With HISS, we obtain for TiWPtAl3 (space group #38) ([010] axis strained uniaxially by -3%) a calculated E_gap of 0.00 eV.
With PBEsol+DMFT, we obtain for VP4 (space group #15) (biaxially strained by -2.4% in the (100) plane) a calculated E_gap of 0.00 eV.
Calculations on orthorhombic tridymite (SiO2) (space group #20) (biaxially strained by +2% in the (100) plane) with GLLB-SC yield a calculated E_gap of 10.02 eV. In the lab, unstrained SiO2 (quartz, P3121) shows a band gap of 9.0 eV (approximate).
With DFT-HSE06, we obtain for Rb2NaCaF6 (space group Fm-3m) a calculated E_gap of 0.00 eV.